Computed values

Q: What does HSE06-D3(BJ)//r2SCAN+rVV10 give for the reaction O-[C3H9Si]* + HfCl4 → O-HfCl3* + [C3H9Si]Cl at a full inhibitor layer of (dimethylamino)trimethylsilane (bound by SiMe3(NMe2) + H* → SiC3H9* + C2H7N; 3.1 per nm²), less one molecule per cell, on hydroxylated (-111) surface of monoclinic HfO2 with terminal and bridging OH coverages of 2.3 and 2.3 nm⁻², respectively (1.31 nm² of surface per supercell) (remark: not checked against measurements; the reference layer relaxed to a lower form)?
A: The transition-state energy (relative to the separated reactants) is -1.35 eV, the activation barrier (from the adsorbed state) is 1.46 eV, the reaction energy (from the separated reactants to the adsorbed products) is -2.07 eV and the reaction energy (from the separated reactants to the separated products) is -1.40 eV.